Calculated properties

1. V3Mo3Sb2 (No. 155), (10-10) slab, 6.1-Å-thick slab: HSE calculated bandgap 0.00 eV
2. Ir8Co (No. 139): GGA-PBEsol cell volume per atom 13.7 Å^3/atom
3. SnSi6C (P1), neutral C vacancy, 32-atom cell, from the pure elements: PBEsol+D3(BJ) (remark: doubtful: it includes the strain energy of another functional's geometry) defect formation enthalpy ΔH_f -0.81 eV
4. Sc2Zr2BiAs (No. 107), neutral vacant Sc site (Va_Sc) (9-fold site), supercell size: 30 atoms: r2SCAN+SOC N(E) within ~0.4 eV of E_F 0.803 states/eV per atom
5. Ti2Fe (No. 139): rMS-RPBEl (remark: doubtful: it includes the strain energy of another functional's geometry) enthalpy of formation -0.23 eV atom⁻¹
6. SnSi9 (Cm): r2SCAN+rVV10 calculated widest DOS gap near the Fermi level E_F 0.344 eV, calculated HOMO-LUMO gap 0.344 eV
7. LiPdH (No. 123), (110) slab, 15.6-Å-thick slab: WC calculated bandgap 0.00 eV
8. TiBiSe2 (No. 187), neutral vacant Bi site (Va_Bi), 36-atom simulation cell, with respect to the elemental phases: SevenNet-l3i5 (machine-learned potential) defect formation enthalpy ΔH_f -0.05 eV